First-principles data

Task: estimate the r²SCAN + spin-orbit coupling result for Rb2TlZn2F7 (I4/mmm).
Answer: energy separation of the spin-split valence bands 0.00 meV, valence-band spin-splitting strength α_v 0.00 eV Å, spin splitting of the conduction band 0.00 meV and linear spin-splitting coefficient of the conduction band 0.00 eV Å

Q: What does r²SCAN + spin-orbit coupling give for BaZnOS (Pca2_1)?
A: The energy separation of the spin-split valence bands is 4 meV, the valence-band spin-splitting strength α_v is 0.06 eV Å and the spin splitting of the conduction band is 0.00 meV.